Simulation summary

| crystal | symmetry | functional | remark | result | experiment |
|---|---|---|---|---|---|
| perovskite-type LuRh3B | - | DFT-PBE | - | ρ 11.31 g/cm3; E_hull (compound itself excluded from the hull) -53 meV per atom; E_coh 6.31 eV per atom; density of states at the Fermi level 0.76 per eV per atom | - |
| trigonal CsAg3S2 | P-3m1 | r2SCAN+rVV10 | - | ρ 4.98 g/cm3; E_hull (compound itself excluded from the hull) 21 meV per atom; E_coh 3.23 eV per atom | - |
| SrSiF6 | P4/mnc | DFT-PBE | - | formation energy from the elements -3.50 eV per atom | - |
| KAu3(CN)4 | R-3m | DFT-PBEsol | - | V/N 20.1 Å^3/atom | - |
| hexagonal W2Mo2ReC5 | P-6m2 | DFT-PBE | - | ρ 12.89 g/cm3; E_hull (compound itself excluded from the hull) 31 meV per atom; E_coh 7.74 eV per atom; density of states at the Fermi level 0.18 per eV per atom | - |
| monoclinic Li2MnCrO4 | C2/c | r2SCAN+U | - | ρ 4.29 g/cm3; E_hull (compound itself excluded from the hull) 18 meV per atom | - |
| orthorhombic AgCrSnS4 | Imma | DFT (r2SCAN) | - | total magnetic moment per atom 0.00 Bohr magnetons per atom | - |
| rhombohedral RbLa3O5 | R3m | DFT (r2SCAN) | - | formation energy from the elements -3.25 eV per atom | - |
| monoclinic Na3MgVO5 | C2/m | DFT (r2SCAN) | - | total magnetic moment per atom 0.00 Bohr magnetons per atom | - |
| trigonal Pb2MgF6 | P-3 | DFT (r2SCAN) | - | calculated smallest direct gap 5.42 eV | - |
| cubic Sc2RuAl | Fm-3m | DFT-PBE | - | V/N 17.9 Å^3/atom | - |
| trigonal SrGdPt2As2 | P-3m1 | DFT (r2SCAN) | - | max. atomic moment 7.04 μB; abs(P(E_F)) 0.0 % | - |
| orthorhombic Gd4C2Cl5 | Immm | r2SCAN+rVV10 | - | calculated E_gap 0.00 eV | - |
| orthorhombic LiMnSbO4 | Imma | r2SCAN+U | - | max. atomic moment 4.03 μB; magnetization 0.00 T; energy of the lowest non-ferromagnetic order relative to the ferromagnetic state -19 meV per magnetic atom | - |
| trigonal Mn3W2Br12 | P3 | r2SCAN+U+rVV10 | - | max. atomic moment 4.53 μB; magnetization 0.12 T; energy of the lowest non-ferromagnetic order relative to the ferromagnetic state -82 meV per magnetic atom | - |
| monoclinic As2Se2S | P21/c | HSE06+D3 | - | V/N 23.4 Å^3/atom | - |
| tetragonal Sc2Bi | P4/nmm | r2SCAN+rVV10 | the magnetic order is undecided | total magnetic moment per atom 0.15 Bohr magnetons per atom | - |
| M-type LuTaO4 | C2/c | hybrid DFT (HSE06) | - | calculated smallest direct gap 5.91 eV; ρ 9.78 g/cm3 | LuTaO4 (phase not stated): density = 9.75 g/cm³ |
| tetragonal U3Fe2C5 | I4/mmm | DFT (r2SCAN) | - | V/N 12.4 Å^3/atom | - |
| AgTaKr2Cl6 | Fm-3m | hybrid DFT (HSE06) | - | calculated smallest direct gap 3.97 eV | - |
| tetragonal MgNi2F6 | P42/mnm | r2SCAN+rVV10 | - | max. atomic moment 1.71 μB; magnetization 0.00 T; energy of the lowest non-ferromagnetic order relative to the ferromagnetic state -14 meV per magnetic atom | - |
| K2ZnPtF6 | Fm-3m | DFT (r2SCAN) | - | V/N 14.9 Å^3/atom | - |
| tetragonal TaMo4Sn4 | I4/m | DFT (r2SCAN) | - | bulk modulus B 132 GPa | - |
| rhombohedral KTaF6 | R-3 | DFT (r2SCAN) | - | calculated smallest direct gap 7.09 eV | - |